Simulation summary

[DFT (PBEsol)] rhombohedral InScTe2 (space group R3m, rhombohedral), As_{Te} center (site 1 of 2), 1 in every 14 substituted: density of states within about 0.4 eV of the Fermi energy = 0.163 states/eV per atom